DFT results

According to DFT-HSE06, the lanthanum nickel oxide La15Ni8O32 (Cm, no. 8) has a maximum magnitude of the atomic-sphere moment μ(Ni) of 1.54 μ_B.